Simulation summary

Within r2SCAN, cubic CeO2 (+4.5% [001]/[110] shear strain) is found to have a total (electronic + ionic) dielectric constant of 28.2. As measured, unstrained CeO2 (cubic, Fm-3m) has a static permittivity of 26. Within r2SCAN, N2SeTh2 (No. 164) (-1% strain applied along the [1-100] axis) is found to have a total (electronic + ionic) dielectric constant of 21.4. Ag2GaInO4 (No. 166) ((1+1) SL) was studied in PBEsol (remark: doubtful), where its total (electronic + ionic) dielectric constant equals 10.7. Within PBEsol, Na2CdSTe (P3m1) is found to have a total (electronic + ionic) dielectric constant of 11.9. Within PBEsol, CuO3Ta (No. 148) is found to have a total (electronic + ionic) dielectric constant of 25.5. Within r2SCAN, ZnC4H4SeS3 (No. 1) is found to have a total (electronic + ionic) dielectric constant of 4.6. Mg2OS3Zr (No. 8) was studied in PBEsol, where its total (electronic + ionic) dielectric constant equals 13.5. Within PBEsol, Na3TaSe2Po2 (Fmm2) (remark: doubtful) is found to have a total (electronic + ionic) dielectric constant of 14.0. Within r2SCAN, In6O12W (No. 148) (biaxial ε_∥ = -1.5%, (0001) plane) is found to have a total (electronic + ionic) dielectric constant of 31.8. Within PBEsol, BaMgAsBr (P4/nmm) (+1% biaxial strain in the (110) plane) is found to have a total (electronic + ionic) dielectric constant of 18.4. Within PBEsol, Gd2S3-type O3Sc2 is found to have a total (electronic + ionic) dielectric constant of 29.1. In the lab, O3Sc2 (bixbyite, Ia-3) shows a static permittivity of 14. AlO6PbSrTa (No. 216) was studied in PBEsol, where its total (electronic + ionic) dielectric constant equals 68.9. Ca2CdO3 (P-3m1) was studied in r2SCAN, where its total (electronic + ionic) dielectric constant equals 14.8. MgZn2F6 (P-31m) was studied in r2SCAN+D4, where its total (electronic + ionic) dielectric constant equals 6.7. Within r2SCAN, AgAlS2 (No. 33) (pressurized to 6 GPa) is found to have a total (electronic + ionic) dielectric constant of 7.4. Within r2SCAN+D3(BJ), YAlF6 (Fm-3m) is found to have a total (electronic + ionic) dielectric constant of 5.1. As2CsMg4P (No. 123) (pressurized to 3 GPa) was studied in r2SCAN+D3(BJ), where its total (electronic + ionic) dielectric constant equals 10.6. Within r2SCAN, La3YS6 (P3m1) is found to have a total (electronic + ionic) dielectric constant of 19.1. AgF4Na (No. 140) was studied in r2SCAN, where its total (electronic + ionic) dielectric constant equals 5.2. Within N12, CdIn2S4 (P-42m) is found to have a total (electronic + ionic) dielectric constant of 9.5. When CdIn2S4 (Fd-3m) is measured, the static permittivity is 17. AlCdInSe3Te (No. 1) (+3.6% [100] uniaxial strain, lateral dimensions fixed) was studied in r2SCAN, where its total (electronic + ionic) dielectric constant equals 9.8. Within r2SCAN+D3(BJ)-ATM, Li5PS (No. 123) (-0.8% strain applied along the [001] axis) is found to have a total (electronic + ionic) dielectric constant of 13.7. Within r2SCAN, CdMg2Te3 (No. 9) is found to have a total (electronic + ionic) dielectric constant of 8.2. Within r2SCAN, AcKSe2 (No. 166) is found to have a total (electronic + ionic) dielectric constant of 10.9. KRbBr2F2 (I4mm) was studied in r2SCAN+D4, where its total (electronic + ionic) dielectric constant equals 7.6. Within r2SCAN, Al2PSb (No. 26) (remark: doubtful) is found to have a total (electronic + ionic) dielectric constant of 10.9. Within PBEsol, As2CsMg2Na (No. 99) (remark: doubtful) is found to have a total (electronic + ionic) dielectric constant of 14.1. Al2BaO6Pb (No. 148) was studied in PBEsol, where its total (electronic + ionic) dielectric constant equals 11.4. Within PBEsol, BaTe3 (No. 113) (remark: doubtful: the cells may differ in a second way, such as a distortion that only some of them made, so their differences needn't come from the stated change) is found to have a total (electronic + ionic) dielectric constant of 47.7. InO3P (No. 36) was studied in r2SCAN+D3(BJ)-ATM, where its total (electronic + ionic) dielectric constant equals 10.5. Within PBEsol, Cd2Rb2SnTe4 (No. 12) is found to have a total (electronic + ionic) dielectric constant of 23.4. C4HfSiZr2 (No. 156) was studied in r2SCAN (remark: doubtful), where its total (electronic + ionic) dielectric constant equals 18.9.